Computed values

Within r²SCAN molecular dynamics, the recoil ejection of GeH from the surface of Si0.5Ge0.5(100)-(2×1), with one H on each dimer atom (kick along the outward normal to the group GeH as a whole, which has 1 Ge-Ge and 2 Ge-Si bonds to the surface and whose Ge lies 1.46 Å below the highest atom, 1.22 nm² cell at 0 K, one trajectory after a recoil of 9.53 eV) is found to have a magnetisation integrated within the GeH group's atomic spheres at t = 10.32 fs of 0.00 Bohr magnetons, a magnetisation integrated within the GeH group's atomic spheres at t = 21.69 fs of 0.00 Bohr magnetons, a magnetisation integrated within the GeH group's atomic spheres at t = 35.46 fs of 0.00 Bohr magnetons, a magnetisation integrated within the GeH group's atomic spheres at t = 50.18 fs of 0.00 Bohr magnetons, a magnetisation integrated within the GeH group's atomic spheres at t = 68.05 fs of 0.00 Bohr magnetons and a magnetisation integrated within the GeH group's atomic spheres at t = 88.24 fs of 0.00 Bohr magnetons.